{"compound": "α-MoB2", "system": "point defect Cl_B, 1 in every 16 substituted", "method": "r2SCAN meta-GGA", "avg. dopant–NN distance (3 neighbors) [Å]": 2.392, "atomic volume change ΔΩ/Ω0 [%]": 10.22}